First-principles data

r2SCAN+rVV10 run on P-3m1 SnSe2(0001) on Fd-3m Si(110), fit 4 finished: work of separation per unit area = 1.04 J/m2, d_min (film–substrate) = 2.28 Å, dipole-induced potential shift at the interface = 0.553 eV
r2SCAN+rVV10 with HSE06 band edges run on Pm-3m YZn(110) on Pnma SrCO3(101) (remark: this method failed a lab check: a barrier's change between two metals on one substrate) finished: electron barrier height = 1.39 eV, hole barrier height = 5.01 eV